crystal & space group & system & functional & result \\
\hline
rhombohedral Ca$_{2}$RuAgO$_{6}$ & R3 & neutral Ru-site vacancy (VRu), 40 atoms/cell & PBEsol+DMFT & largest long-lived d-shell local moment in the paramagnetic state 0.544 μB; maximum instantaneous local moment of a d shell 1.750 μB \\
monoclinic Sr$_{2}$YTaO$_{6}$ (strontium yttrium tantalate) & P2$_{1}$/c & (010) face, film 11.7 angstroms in thickness & r2SCAN & specific surface energy 1.28 J/m^2 \\
tetragonal Ti$_{8}$AlC$_{4}$ & I4/m & neutral Ti-site vacancy (VTi) (site 2 of 2), 26 atoms/cell & r2SCAN & mean outward displacement of first-shell atoms from the defect site 0.078 angstrom; largest displacement magnitude among host-lattice atoms 0.095 angstrom \\
orthorhombic ScHfZrTi$_{5}$ & Amm2 & - & r2SCAN & theoretical density 5.915 g/cm3; ⟨d$_{NN}$⟩ 2.945 angstrom; unit-cell parameter a 4.773 angstrom; b-axis lattice constant 6.144 angstrom; c-axis length 10.61 angstrom; mean Zr–neighbor distance (12 nearest neighbors) 3.036 angstrom \\